Simulation summary

[PBE0-D3(BJ)/SMD//B3LYP-D4 with 12 explicit outer waters] formation of [Fe(C2H8N2)2(H2O)2]²⁺ from [Fe(C2H8N2)(H2O)4]²⁺ and C2H8N2 with release of 2 H2O in aqueous solution, ligand, in any protonation state: ethylenediamine (remark: the same calculation in ωB97M-V/SMD missed its lab check; the method's mean absolute error on like measurements is 3.3 log units; a structure keeps a stray imaginary mode): log10 of the binding constant at 25 °C = 7.9
[r2SCAN on r2SCAN+rVV10 geometries] bare m-HfO2(-111) surface, C atom (in C11H10Co2O5; bonded to 2 C and 2 Co) of the adsorbed product of the step CCTBA → CO* + C11H10Co2O5* (CCTBA dissociates at its Co-C bond), surface concentration Γ = 0.76 nm⁻² (remark: the product may have lower forms): Bader charge of C (ground state) = -0.20 e, Bader charge of C (with the core hole, counting its charge) = -1.17 e, adsorbate's gain of Bader electrons with the core hole (which overstates the charge transfer) = 0.18